DFT results

Within GGA-PBEsol, Zr2IrPt3Si4 in P-4m2 is found to have a N(E) within ~0.2 eV of E_F of 0.185 states/eV per atom.